Formula	Space group	System	Functional	Result
villiaumite (sodium fluoride)	-	under uniaxial strain of +1% in the [111] direction	GGA-PBE	energy relative to the unstrained cell 0.276 meV/atom; uniaxial stress, positive in tension 0.682 GPa
rock-salt LiCl	Fm-3m	+1.5% biaxial strain in the (110) plane	PET-MAD-S 1.6 (machine-learned potential)	energy relative to the unstrained cell 1.728 meV/atom; mean in-plane stress, positive in tension 1.080 GPa
HfRh<sub>3</sub>	Pm-3m	-2.4% equibiaxial strain in (001)	MACE-MPA-0 (machine-learned potential)	energy relative to the unstrained cell 16.08 meV/atom; mean in-plane stress, positive in tension -7.296 GPa
B3 beryllium selenide	-	under uniaxial strain of -0.75% in the [111] direction	DFT-LDA	energy relative to the unstrained cell 0.560 meV/atom; uniaxial stress, positive in tension -1.250 GPa
SiGe	P-6m2	+1.2% equibiaxial strain in (0001)	DFT-LDA	energy relative to the unstrained cell 3.902 meV/atom; mean in-plane stress, positive in tension 2.476 GPa
potassium fluoride	Fm-3m	-1.5% equibiaxial strain in (001)	PET-OMat-S (machine-learned potential)	energy relative to the unstrained cell 1.995 meV/atom; mean in-plane stress, positive in tension -1.121 GPa
antifluorite sodium selenide	Fm-3m	under biaxial strain of +3% in the (001) plane, other dimensions fixed	r2SCAN+D3(BJ)	energy relative to the unstrained cell 8.303 meV/atom; mean in-plane stress, positive in tension 1.806 GPa
aluminum arsenide	-	under uniaxial strain of +0.75% in the [111] direction	GGA-PBE	energy relative to the unstrained cell 0.506 meV/atom; uniaxial stress, positive in tension 0.921 GPa